Computed values

We ran WC on GaAl₅SbAs₅ (#156) ((0001) in-plane biaxial strain of -1.5%) and found that its energy relative to the unstrained structure is 5.324 meV per atom and its average in-plane stress (tensile positive) is -2.393 GPa.
When LaSnN₂I (#11) (P = 2 GPa) is calculated with mTASK, the computed lowest direct bandgap is 2.452 eV.
When VMo intermetallic (#129) is calculated with revTPSS, the electronic DOS in a window of about ±0.2 eV centered on the Fermi energy is 0.724 states/eV per atom and the average band velocity magnitude at E_F is 5.710 10⁵ m/s.
We ran r2SCAN meta-GGA on the lithium rhodium oxide Li₃RhO₄ (#65) (remark: not the ground state) and found that its average volume per atom is 8.8 Å³ per atom.
When Cs2InBiI6 (R-3) is calculated with revM06, the computed lowest direct bandgap is 2.459 eV.
We ran DFT (PBEsol) on Zr₂CoIr₃In₂ intermetallic (#21) and found that its lowest zone-centre optic mode frequency (negative when imaginary) is 36.95 cm⁻¹.
When Ba3In2Zn (P4/mmm) is calculated with PET-OMAD-S (machine-learned potential), the VRH shear modulus G is 13.68 GPa, the VRH-averaged elastic modulus E is 34.62 GPa, the C11 is 32.37 GPa, the C12 is 19.37 GPa, the C13 is 19.51 GPa and the C33 is 41.94 GPa.
When the rubidium sodium magnesium phosphide RbNaMg₂P₂ (#99) is calculated with BEEF-vdW (remark: without LO-TO splitting), the highest Γ-point phonon frequency is 345 cm⁻¹.